Simulation summary

interstitial F at the metastable form of the coincidence interface of Si-terminated NiSi2(111) with N-terminated TiN(111), areal solute density 1/0.88 nm⁻², commensurate 7:12 surface cells, θ = 10.9°, ε(TiN) = -2.8%, -2.8%
functional: r²SCAN
remark: not checked against measurements; an idealized interface, with no sites tried inside the TiN; the clean interface may be only metastable
ΔE_seg for the preferred segregation site, vs an interstitial site in bulk NiSi2 (<0 = bound): -2.06 eV